Simulation summary

harmonic transition-state theory on RPBE//rev-vdW-DF2 predicts that CH3CH2OH* dissociation to CH3CHOH* and H* on the Ru(0001) surface at a Cp precoverage of 1.9 nm⁻² (1.59 nm² cell) (remark: any barrier to entering the layer is left out) has a log10 of the reaction probability per collision from the gas (300 °C, if the layer doesn't block it) of -14.0.

harmonic transition-state theory on RPBE//rev-vdW-DF2 predicts that breakdown of Ir(CH2CHCH2)(CO)3* into Ir(CO)3* and CH2CHCH2* on an Ir(211) surface carrying a preadsorbed H layer of 5.5 atoms per nm² (1.82 nm² cell) (remark: the barrier may be far too high, as the path may not begin at the reactant's lowest pose; may be too fast, as any rise to the separated fragments isn't counted) has a log10 of the reaction probability per collision from the gas (300 °C, if the layer doesn't block it) of -4.9.